Simulation summary

DFT-r2SCAN gives an O atom (bonded to 2 Ga and 1 Zn; 3.50 Å from the defect) at an O vacancy (charge +2; the missing O was bonded to 4 Zn; nearest metals Zn at 1.8 Å, Zn at 2.1 Å, Zn at 2.4 Å, Zn at 2.5 Å and Ga at 3.0 Å) in amorphous Ga-Zn mixed oxide with a molar Ga-to-Zn ratio of 1:1 (remark: such values missed their lab check; a learned potential made the glass) a ¹⁷O quadrupolar coupling constant C_Q of 4.53 MHz and an EFG asymmetry parameter η of 0.70.
HSE06 on r²SCAN geometries gives an O atom (bonded to 3 In and 1 Zn; 3.91 Å from the defect) at interstitial H (charge +1; as a hydroxyl; nearest metals Zn at 2.4 Å, Zn at 2.5 Å, In at 2.6 Å, Zn at 2.6 Å and Zn at 3.0 Å) in amorphous In-Zn mixed oxide with a molar In-to-Zn ratio of 2:1 (remark: such values missed their lab check; a learned potential made the glass) a ¹⁷O quadrupolar coupling constant C_Q of -2.53 MHz.